Zn4SSeTe2 [Cm], +3% uniaxial deformation along [010], cell otherwise fixed
functional: DFT-PBEsol
strain-induced change in total energy: 6.389 meV per atom
uniaxial stress (+ tensile, − compressive): 2.737 GPa

magnesium boron nitride [P4/mmm], shear strain of +1.2% between the [110] and [001] directions
functional: DFT-r2SCAN
strain-induced change in total energy: 0.140 meV per atom
shear stress σ_s: 0.333 GPa

InAgAt4 [I-4], +1.6% (001) biaxial strain
functional: DFT-r2SCAN
strain-induced change in total energy: 0.423 meV per atom
average in-plane stress (tensile positive): 0.088 GPa

RbBrF2 [P6_3/mmc], (0001) in-plane biaxial strain of +2%, no out-of-plane cell relaxation
functional: DFT-r2SCAN
strain-induced change in total energy: 2.299 meV per atom
average in-plane stress (tensile positive): 0.645 GPa

B4N2PAs [R3m], -0.5% strain applied along the [0001] axis
functional: GFN1-xTB (tight binding)
strain-induced change in total energy: 0.387 meV per atom
uniaxial stress (+ tensile, − compressive): -2.682 GPa

Ga2ZnSiAs4 [I-42m], +1% (100) biaxial strain
functional: PET-OMAD-S (machine-learned potential)
strain-induced change in total energy: 1.454 meV per atom
average in-plane stress (tensile positive): 1.040 GPa

Ru3Pt2Ni [P4/mmm], +1.5% biaxial strain in the (100) plane, other dimensions held
functional: MACE-MPA-0 (machine-learned potential)
strain-induced change in total energy: 12.30 meV per atom
average in-plane stress (tensile positive): 8.926 GPa

Zn3Mg2O5 [I4/mmm], +1% (001) biaxial strain
functional: DFT-PBEsol
strain-induced change in total energy: 1.441 meV per atom
average in-plane stress (tensile positive): 2.562 GPa

GeAsSe [Pnna], +1.5% strain applied along the [010] axis
functional: r2SCAN+D3(BJ)
strain-induced change in total energy: 0.949 meV per atom
uniaxial stress (+ tensile, − compressive): 0.799 GPa

rock-salt strontium sulphide [Fm-3m], +1.6% strain applied along the [111] axis
functional: DFT-r2SCAN
strain-induced change in total energy: 1.476 meV per atom
uniaxial stress (+ tensile, − compressive): 1.153 GPa

chalcopyrite copper indium telluride, -1.5% (110) biaxial strain
functional: BEEF-vdW
strain-induced change in total energy: 3.385 meV per atom
average in-plane stress (tensile positive): -1.116 GPa

Au2Ca2AsP [P3m1], shear strain of +5.4% between the [0001] and [11-20] directions
functional: DFT-PBEsol
strain-induced change in total energy: 5.392 meV per atom
shear stress σ_s: 1.525 GPa

Li2O [Fm-3m], -0.5% uniaxial strain along [001]
functional: WC
strain-induced change in total energy: 0.152 meV per atom
uniaxial stress (+ tensile, − compressive): -0.967 GPa

Al3GaInN5 [R3m], +3% (0001) biaxial strain
functional: PET-OMAD-S (machine-learned potential)
strain-induced change in total energy: 23.85 meV per atom
average in-plane stress (tensile positive): 10.47 GPa

W2MoGeC4 [P3m1], +1% biaxial strain in the (11-20) plane
functional: PET-OMat-S (machine-learned potential)
strain-induced change in total energy: 2.319 meV per atom
average in-plane stress (tensile positive): 3.023 GPa

Mg2C [Fm-3m], +1.5% biaxial strain in the (001) plane
functional: r2SCAN+D4
strain-induced change in total energy: 5.392 meV per atom
average in-plane stress (tensile positive): 4.227 GPa